Calculated properties

Within PBE, L12 Pd3Pt in Pm-3m, no. 221 is found to have a net magnetization of 0.00 Bohr magnetons per atom.
Within HSEsol, Cs3Sb2I6Cl3 in C2/c, no. 15 is found to have a net magnetization of 0.00 Bohr magnetons per atom.
beta-WB in Cmcm was studied in PBE, where its net magnetization equals 0.00 Bohr magnetons per atom.
CaCu2Ga2 in I4/mmm, no. 139 was studied in r2SCAN, where its ΔEf equals -0.33 eV atom⁻¹.